Crystal  Space group  Theory  Energy of mixing from PbSe and CdSe in the Fm-3m structure [meV/atom]
CdPbSe2 (cadmium lead selenide)  P4/mmm, tetragonal  RPA@r²SCAN  75.38